The reaction MoO2(acac)2 → C10H13MoO6* + H* (by C-H scission, on the surface's metal atoms; MoO2(acac)2 = bis(acetylacetonato)dioxomolybdenum) at a full inhibitor layer of aniline (bound by aniline → C6H6N* + ½ H2; 4.5 per nm²), less one molecule per cell, on clean TiN(100) (1.78 nm² of surface per supercell) was studied in r2SCAN+rVV10 (remark: not checked against measurements; from a constrained structure, not a true saddle; its electronic state is in doubt; other bonds change too), where its transition-state energy relative to the adsorbed state equals 1.08 eV.